- Ta2O5 [Pbam]: DFT (r2SCAN) (remark: doubtful: it includes the strain energy of another functional's geometry) structural energy difference relative to the Pmm2 form 73.88 meV/atom